We ran r²SCAN on Ba5(BO3)3Cl (space group C2221) and found that its magnetic moment per atom is 0.0 μ_B/atom.

We ran HSE06 on Ho2(SO4)3 (space group Pbcn) (remark: 4f levels left out) and found that its calculated energy band gap is 7.9 eV.

When Y2Co2O7 (space group Fd-3m) is calculated with r²SCAN+U, the magnetic moment per atom is 0.0 μ_B/atom.

We ran r²SCAN on BaGe2NbN5 (space group P21) and found that its volume is 16 Å³ per atom.

When TiNb2O6 (space group P321) is calculated with r²SCAN, the magnetic moment per atom is 0.2 μ_B/atom.

When CNF5 (space group P1) is calculated with r²SCAN+D4, the calculated E_g^dir is 6.58 eV.

When alluaudite Na2MnFe2(PO4)3 is calculated with r²SCAN+U, the modulus of rigidity is 52 GPa and the tensile modulus is 136 GPa.

We ran r²SCAN+U on Mo2TcO8 (space group C2/m) and found that its compression modulus is 27 GPa.